r²SCAN+rVV10 gives a surface O atom (bonded to 2 Hf, and to Sn of the adsorbate; 0.6 Å below the adsorbate-free surface's top heavy atom; one of 2 alike) beside the adsorbed product of the step O-H* + Sn(NMe2)4 → O-Sn(NMe2)3* + HNMe2 on hydroxylated monoclinic HfO2(001) surface (7.6 bridging OH/nm²) (adsorbed at an areal density of 0.95/nm²) (remark: the product may have lower forms) a shortest bond length O-Hf of 2.05 Å, a longest bond length O-Hf of 2.16 Å and a bond length O-Sn (to the adsorbate) of 2.12 Å.